Computed values

1. clean TiN(100) surface, (1,3-cyclohexadiene)(p-cymene)ruthenium adsorbed on a full inhibitor layer of butanethiol (bound by BuSH → C4H9S* + ½ H2; 5.6 per nm²), 1.78 nm² cell: transition-state theory on optB88-vdW//r2SCAN+rVV10 (remark: not checked against measurements; its electronic state is in doubt; the reference layer relaxed to a lower form; with estimated vibrations) log10 of the rate constant of molecular desorption in s⁻¹ (150 °C) 11.3, log10 of the rate constant of molecular desorption in s⁻¹ (250 °C) 12.8
2. bare W(110) slab, H2O adsorbed on a full inhibitor layer of diethyl sulfide (bound by Et2S → C2H5S* + C2H5*; 2.7 per nm²), 1.48 nm² cell: transition-state theory on rev-vdW-DF2//r2SCAN+rVV10 (remark: r2SCAN+rVV10 missed its lab check on layers' densities and losses; the reference surface relaxed to a lower form) log10 of the rate constant of molecular desorption in s⁻¹ (150 °C) 12.8
3. bare Ru(0001) slab, bis(acetylacetonato)dicarbonylruthenium adsorbed on a full inhibitor layer of butanethiol (bound by BuSH → C4H9S* + ½ H2; 5.7 per nm²), less one molecule per cell,, 1.57 nm² cell: transition-state theory on rev-vdW-DF2//r2SCAN+rVV10 (remark: not checked against measurements; with estimated vibrations) log10 of the rate constant of molecular desorption in s⁻¹ (150 °C) 12.0
4. Cu2O(100) with 5.6 bridging OH per nm² (a model of copper's native oxide), carrying the product of CoCp(CO)2 → C7H4CoO2* + H* (by C-H scission), H2 adsorbed, 1.43 nm² cell: transition-state theory on r2SCAN+rVV10 (remark: not checked against measurements; the precursor's own reaction is doubtful) log10 of the rate constant of molecular desorption in s⁻¹ (350 °C) 13.1, log10 of the rate constant of molecular desorption in s⁻¹ (450 °C) 13.1